Calculated properties

* AmS2 (P21/m): GGA-PBEsol (remark: not the ground state) density of states within about 0.4 eV of the Fermi energy 1.476 states/eV per atom